First-principles data

4H-SiC in P63mc, Si on C's site next to Si on C's site, 4H polytype, charge +2, Cs symmetry; RPBE at r2SCAN's lattice; ⟨d(Si–Si)⟩ over 3 Si neighbors of the defect Si 2.188 Å